{"formula": "silver chloride(110) surface", "sg": "P4_2/mnm", "case": "film 22.5 angstroms in thickness", "xc": "HISS", "remark": "doubtful: the cells may differ in a second way, such as a distortion that only some of them made, so their differences needn't come from the stated change", "calculated direct band gap [eV]": 3.144, "experimental value": "bulk AgCl (Fm-3m): smallest direct gap 5.15 eV (single crystal, direct transition at zone centre)"}